First-principles data

Crystal, Symmetry, Functional, Result
C11H9Cl2NO5, P-1, r2SCAN+rVV10, average Bader charge of C 0.43 e; average Bader charge of H 0.36 e; average Bader charge of O -1.22 e; average Bader charge of N -1.38 e; average Bader charge of Cl -0.24 e
La₂GaSe, "Cmcm, #63", r2SCAN+rVV10, average Bader charge of La 1.41 e; average Bader charge of Ga -1.29 e; average Bader charge of Se -1.52 e
tellurium dioxide, "P-1, #2", r2SCAN, average Bader charge of Te 2.44 e; average Bader charge of O -1.22 e
V₄WRu₅, "P4/mmm, #123", r2SCAN, average Bader charge of V 1.13 e; average Bader charge of W 0.57 e; average Bader charge of Ru -1.02 e
La₂RuAl, "Cm, #8", r2SCAN, average Bader charge of La 0.88 e; average Bader charge of Ru -2.56 e; average Bader charge of Al 0.81 e
NiPt, "Pm, #6", r2SCAN, average Bader charge of Ni 0.37 e; average Bader charge of Pt -0.37 e
Sr₅In₂, "Ibam, #72", r2SCAN, average Bader charge of Sr 1.15 e; average Bader charge of In -2.87 e
Ho₃Ag₄Sn₄, "Immm, #71", r2SCAN, average Bader charge of Ho 1.57 e; average Bader charge of Ag -0.52 e; average Bader charge of Sn -0.66 e